DFT results

r2SCAN+rVV10 gives monoclinic SrY₅Te₆ [C2/m] an interband ε2 at 3 eV of 1.6 and an interband ε2 at 5 eV of 8.5.
DFT-r2SCAN predicts that Sc5TiAu6 [Immm] has a magnetic moment per atom of 0.19 Bohr magnetons per atom.
DFT-r2SCAN gives tetragonal Sr₂Rh₃CuSb₄ [P4̄m2] an EFG tensor eigenvalue Vzz for Sr of -1.39 ×10²¹ V/m², a η of the EFG at Sr of 0.83, a size of the Sr NMR quadrupolar coupling CQ of 10.3 MHz, a maximum strontium nuclear quadrupole resonance (NQR) frequency of 1.61 MHz, an EFG tensor eigenvalue Vzz for Cu of 0.38 ×10²¹ V/m² and a η of the EFG at Cu of 0.00.
DFT-r2SCAN predicts that rhombohedral Sc₄Ir₃Zn [R3̄m] has a g(EF) of 0.32 per eV per atom.